Ru substituting for Ti at the (131) twin boundary in C54 TiSi2 (1.37 solute atoms per nm², with a the shortest axis and c the longest) was studied in PBEsol (remark: not checked against measurements), where its ΔE_seg, most stable site, referenced to the like site in bulk TiSi2 (negative for binding) equals -0.24 eV.